Calculated properties

[HSE06] MgZnO2 (magnesium zinc oxide) (R-3m): theoretical bandgap energy = 4.46 eV; vs expt.: Mg0.5Zn0.5O (alloy): band gap = 4.5 eV (film)
[r²SCAN] Rb2SnO2 (rubidium tin oxide) (P212121): density = 4.38 g cm⁻³, energy relative to the most stable decomposition products = -14 meV atom⁻¹, atomization energy per atom = 3.60 eV atom⁻¹
[DD-r²SCANH with spin-orbit coupling] CaCu2O2 (I41/amd): lowest direct band-to-band transition energy minus band gap in DD-r2SCANH = 0.00 eV
[r²SCAN+rVV10] Li6Bi7Te14 (lithium bismuth telluride) (P2/m), (001) surface: E_surf = 0.23 J/m^2
[r²SCAN+rVV10] intermetallic BaThAl (R-3m): density = 5.75 g cm⁻³, energy relative to the most stable decomposition products = 228 meV atom⁻¹, atomization energy per atom = 4.12 eV atom⁻¹, total DOS at the Fermi energy = 0.82 per eV per atom
[r²SCAN] Ca2Ru3O8 (calcium ruthenium oxide) (R3m): bulk modulus K = 132 GPa
[r²SCAN] HfSc2CdSr2Ba2O8Te2 (I-4m2): bulk modulus K = 90 GPa
[HSE06] Ga2SiSe4 (I222): theoretical bandgap energy = 2.56 eV
[r²SCAN] Tl2Co2O7 (thallium cobalt oxide) (Fd-3m): net spin moment = 0.00 Bohr magnetons per atom
[r²SCAN] ZnCo2F6 (P42/mnm), (103) surface: E_surf = 0.70 J/m^2
[r²SCAN] Ta9C2N7 (R-3m), (10-14) surface: E_surf = 2.87 J/m^2
[r²SCAN] GaAl7Sb8 (gallium aluminum antimonide) (P3m1): E_form = -0.26 eV atom⁻¹
[r²SCAN] Ca3CoO4 (I-43m): density = 4.00 g cm⁻³, energy relative to the most stable decomposition products = 83 meV atom⁻¹, atomization energy per atom = 5.42 eV atom⁻¹
[HSE06+D3] ScClF2 (Cmmm): net spin moment = 0.00 Bohr magnetons per atom
[r²SCAN] BaYGe (barium yttrium germanide) (Pnma): rigidity modulus = 21 GPa, E = 53 GPa
[HSE06] Mg7TiO9 (magnesium titanium oxide) (P312): V/N = 9.7 Å3/atom
[r²SCAN] Sc2Fe2RuAl (Cmcm), (130) surface: work function φ = 3.62 eV
[r²SCAN] intermetallic Zr9Ta3Pd32Al14 (Cmm2): bulk modulus K = 171 GPa
[PBE0] Zn5O4S (I-4): E_g (PBE0) = 3.17 eV
[r²SCAN] Ba4O7 (C2/m): density = 5.63 g cm⁻³, energy relative to the most stable decomposition products = 7 meV atom⁻¹, atomization energy per atom = 4.75 eV atom⁻¹
[r²SCAN+rVV10] intermetallic RbLiSn2 (C2/c): rigidity modulus = 7 GPa, E = 18 GPa
[G0W0@r²SCAN (with r²SCAN's spin-orbit coupling added)] SrHgTe2 (strontium mercury telluride) (I4/mcm): theoretical min. direct gap (G0W0, incl. SOC) = 1.40 eV, theoretical ΔE_g (direct minus fundamental, SOC-corrected G0W0) = 0.14 eV
[r²SCAN] Ni2Th13O24 (nickel thorium oxide) (P4/mmm), species: H2 O2: −ΔE_rxn for H2 uptake = 1.12 eV per molecule, H2 mass uptake (step 1) = 0.06 %, −ΔE_rxn for O2 uptake = 11.40 eV per molecule, O2 mass uptake (step 1) = 0.9 %
[r²SCAN] Er3Si5 (P-62m): rigidity modulus = 71 GPa, E = 167 GPa
[r²SCAN+rVV10] AlGa2Se2S2 (R-3m): density = 4.18 g cm⁻³, energy relative to the most stable decomposition products = 38 meV atom⁻¹, atomization energy per atom = 3.91 eV atom⁻¹
[the study of adsorption in HSE06 (starting from r²SCAN's structures)] TaGe2 (tantalum germanide) (P6222), (11-21) surface: HSE06 ΔE_ads(H) = -0.36 eV, HSE06 ΔE_ads(Cl) = -1.87 eV, difference in adsorption energies (H minus Cl) at the HSE06 level = 1.52 eV
[r²SCAN] intermetallic NiPdPt2 (P4/mmm): E_form = -0.12 eV atom⁻¹
[the study of a defect in DD-RSH-CAM (on r²SCAN's structures)] NaSrGaO3 (sodium strontium gallium oxide) (Cc), interstitial hydrogen atom (H_{i}): interstitial H donor level below the CBM (DD-RSH-CAM) = 1.02 eV, DD-RSH-CAM acceptor transition level of the defect relative to the valence band maximum = 5.58 eV, deepest defect level from the nearest band edge (DD-RSH-CAM) = 1.02 eV
[HSE06] AlZnCaLiO4 (I-4): theoretical bandgap energy = 5.02 eV
[r²SCAN+rVV10] ZnLi6Si3Te2Se8 (C2): density = 3.80 g cm⁻³, energy relative to the most stable decomposition products = 16 meV atom⁻¹, atomization energy per atom = 3.53 eV atom⁻¹
[r²SCAN] ZnUO4 (zinc uranium oxide) (P21/c), (010) surface: E_surf = 0.80 J/m^2
[r²SCAN] Ag8Ru8O27 (silver ruthenium oxide) (Pm), (100) surface: E_surf = 0.76 J/m^2